1. triclinic W$_{4}$Sr$_{3}$BaO$_{4}$N$_{8}$ (P1, no. 1): r2SCANh computed energy band gap 1.90 eV
2. Rh2O3 (Pbcn): DD-RSH-CAM with spin-orbit coupling computed energy band gap 2.55 eV [lab value: Rh2O3 (I, R-3c): band gap = 1.4 eV]
3. RbZnIn2P3 (P42/mmc): HSE computed energy band gap 1.13 eV
4. orthorhombic ordered Hg$_{0.5}$Zn$_{0.5}$Te (Ibam, no. 72): an optimally tuned hybrid with spin-orbit coupling computed energy band gap 1.39 eV
5. monoclinic Nb$_{5}$Ti$_{3}$Al$_{3}$Li$_{4}$O$_{25}$ (Cm, no. 8), spin-paired calculation: r²SCAN computed energy band gap 2.51 eV
6. tetragonal AlHSe (P4$_{2}$/mmc, no. 131): DD-RSH-CAM with spin-orbit coupling computed energy band gap 2.43 eV
7. tetragonal GeSi$_{8}$C$_{9}$ (I$\bar{4}$m2, no. 119): HSE computed energy band gap 2.26 eV
8. orthorhombic TiSi$_{2}$O$_{3}$N$_{2}$ (Cmcm, no. 63): TASK computed energy band gap 2.50 eV
9. PtSnTe (Pca21): r2SCAN+rVV10 computed energy band gap 0.07 eV
10. monoclinic KAsS$_{2}$ (Cc, no. 9): HSE computed energy band gap 2.89 eV
11. NbSbO4 (Pna21): HSE computed energy band gap 3.73 eV [lab value: band gap = 3.12 eV (powder)]
12. triclinic Ti$_{7}$AlLa$_{4}$Ba$_{4}$O$_{21}$N$_{3}$ (P1, no. 1): r²SCAN computed energy band gap 2.09 eV
13. monoclinic Tb$_{2}$OBr$_{3}$ (C2/m, no. 12): HSE (remark: 4f levels left out) computed energy band gap 1.48 eV
14. hexagonal Ti$_{4}$CAs$_{3}$ (P6$_{3}$/mmc, no. 194): r²SCAN computed energy band gap 0.00 eV
15. orthorhombic VRb$_{2}$CsTe$_{4}$ (Pnma, no. 62): HSE computed energy band gap 1.56 eV
16. tetragonal Ta$_{2}$SrO$_{6}$ (P4/mmm, no. 123): r²SCAN computed energy band gap 2.66 eV [lab value: Ta2SrO6 (orthorhombic, Pnma): band gap = 4.4 eV]
17. AgBe3AlTe5 (P1): DD-RSH-CAM with spin-orbit coupling computed energy band gap 2.60 eV
18. TiTa2W3RuOs2Sn (P4/nmm): HSE computed energy band gap 0.00 eV
19. triclinic ScTeSe (P$\bar{1}$, no. 2): HSE computed energy band gap 0.70 eV
20. monoclinic CaO$_{2}$ (C2/c, no. 15): HSE computed energy band gap 5.19 eV
21. orthorhombic Ga$_{4}$ZnP$_{4}$S (Imm2, no. 44): HSE computed energy band gap 2.48 eV
22. monoclinic Zn$_{2}$CdSb$_{3}$ (P2$_{1}$/c, no. 14): HSE computed energy band gap 0.72 eV
23. orthorhombic Mo$_{2}$WTiO$_{8}$ (Cmc2$_{1}$, no. 36): HSE computed energy band gap 1.94 eV
24. tetragonal XeF$_{2}$ (I4/mmm, no. 139): HSE computed energy band gap 4.25 eV
25. Rb2Sn2O3 (R-3m): HSE computed energy band gap 1.64 eV
26. rhombohedral Ti$_{3}$Sm$_{4}$O$_{12}$ (R$\bar{3}$, no. 148): HSE (remark: 4f levels left out) computed energy band gap 4.52 eV
27. KIn4(PF6)4I (I4): HSE computed energy band gap 4.73 eV
28. SnGeTe2 (P63mc): HSE06 with spin-orbit coupling computed energy band gap 0.16 eV
29. LaAgO2 (R-3m): r2SCANh computed energy band gap 2.84 eV
30. triclinic W$_{8}$Al$_{7}$CoY$_{8}$O$_{48}$ (P1, no. 1): r2SCAN+rVV10 computed energy band gap 2.12 eV
31. trigonal Er$_{2}$O$_{2}$S (P$\bar{3}$m1, no. 164): r²SCAN (remark: 4f levels left out) computed energy band gap 3.44 eV
32. tetragonal AlCu$_{3}$Si$_{2}$B$_{12}$ (P4$_{2}$/mmc, no. 131): r2SCANh computed energy band gap 0.00 eV